GaN (gallium nitride), F-Ca pair (F_N–Ca_Ga), charge 0, spin 1/2, about C1 symmetry, nucleus: N with 4 Ga at 1.95 to 1.96 Å, 1.96 Å from the atom with the most spin; HSE06 (remark: this charge is never the stable one); smallest-magnitude principal value of the ¹⁴N hyperfine tensor: 16.7 MHz; ¹⁴N A-tensor eigenvalue of intermediate magnitude: 16.7 MHz; ¹⁴N HFC tensor principal value of greatest magnitude: 23.2 MHz; core-polarization correction to the ¹⁴N Fermi-contact hyperfine coupling: -1.74 MHz
AlN (aluminum nitride), Y-Li pair (Y_Al–Li_Al), charge -1, spin 1/2, about Cs symmetry, nucleus: N with 4 Al at 1.89 to 1.91 Å, 2.95 Å from the atom with the most spin, mean of 2 alike; HSE06; smallest-magnitude principal value of the ¹⁴N hyperfine tensor: 1.14 MHz; ¹⁴N A-tensor eigenvalue of intermediate magnitude: 1.17 MHz; ¹⁴N HFC tensor principal value of greatest magnitude: 6.36 MHz; core-polarization correction to the ¹⁴N Fermi-contact hyperfine coupling: -1.57 MHz